Calculated properties

Task: estimate the r2SCAN+U+rVV10 with independent particles and r2SCAN+U+rVV10's gap, where absorption reaches 1 per μm result for orthorhombic perovskite ScVO3 (gap: own, wavelength: 589, thickness: 500) (remark: by direct transitions alone, 0.03 eV above the indirect gap).
Answer: photon energy at which the absorption coefficient reaches 1 μm⁻¹ 1.20 eV

Q: What does r2SCAN+U with independent particles and HSE06's gap, where absorption reaches 1 per μm give for YMoO3 (Pnma) (gap: HSE06, wavelength: 589, thickness: 500)?
A: The photon energy at which the absorption coefficient reaches 1 μm⁻¹ is 3.16 eV.